Computed values

## ferroelectric LiNbO3 (R3c, #161), Sn_Li, chemical potentials referenced to the elemental phases
rev-vdW-DF2 with HSE06 band edges results
remark: not checked against measurements
E_form (EF at midgap): 0.46 eV
equilibrium charge state for a mid-gap Fermi level: 3 e

## ScAl7N8 (Cm), O on N's site, an ordered alloy, on the 2a site with 3 Al + 1 Sc neighbours at a mean 1.92 Å, with the pure elements as reservoirs
rev-vdW-DF2 with HSE06 band edges results
remark: not checked against measurements
E_form (EF at midgap): -2.72 eV
equilibrium charge state for a mid-gap Fermi level: 1 e

## 2H-MoS2 (P63/mmc), interstitial Si, with the pure elements as reservoirs
rev-vdW-DF2 with HSE06 band edges results
remark: a lower state may be missing; not checked against measurements
E_form (EF at midgap): 2.91 eV
equilibrium charge state for a mid-gap Fermi level: 2 e

## GaP, As_P, chemical potentials referenced to the elemental phases
r2SCAN with HSE06 band edges results
remark: not checked against measurements
E_form (EF at midgap): 0.21 eV
equilibrium charge state for a mid-gap Fermi level: 0.00 e